TaGeSi (space group No. 107) / r2SCAN+SOC / electronic DOS in a window of about ±0.4 eV centered on the Fermi energy: 0.248 states/eV per atom
PtSeTe (space group No. 8), S_{Se} center (site 2 of 3), 1 in 9 / DFT-PBEsol / electronic DOS in a window of about ±0.4 eV centered on the Fermi energy: 0.360 states/eV per atom